DFT results

Compound  Space group  Functional  Result
GaLa2N3  C2/c  GW (G0W0@r2SCAN)  theoretical minimum vertical gap between the valence and conduction bands 2.81 eV; QP renormalization factor Z_VBM 0.76; quasiparticle residue at the bottom of the conduction band 0.80; theoretical fundamental gap including spin–orbit effects 2.61 eV; theoretical direct gap E_g,dir with spin-orbit coupling included 2.80 eV
BaMnS3  C2/c  DFT-HSE06  theoretical minimum vertical gap between the valence and conduction bands 0.85 eV
PuFr2Br6  P-3m1  DFT-HSE06  theoretical minimum vertical gap between the valence and conduction bands 2.17 eV
Hg2CeRbI8  P-1  r2SCAN+U  theoretical minimum vertical gap between the valence and conduction bands 1.82 eV; theoretical fundamental gap including spin–orbit effects 1.77 eV
MnGa2MoO8  Cmmm  DFT-HSE06  theoretical minimum vertical gap between the valence and conduction bands 1.85 eV
CeSrRb2S4  P2/m  DFT-HSE06  theoretical minimum vertical gap between the valence and conduction bands 2.30 eV; theoretical fundamental gap including spin–orbit effects 1.95 eV; theoretical direct gap E_g,dir with spin-orbit coupling included 2.17 eV
Cs3LiCe2Se6  C2/m  DFT-HSE06  theoretical minimum vertical gap between the valence and conduction bands 2.08 eV; theoretical fundamental gap including spin–orbit effects 1.92 eV
hydromagnesite (Mg5(CO3)4(OH)2·4H2O)  -  r2SCAN+rVV10  theoretical minimum vertical gap between the valence and conduction bands 5.16 eV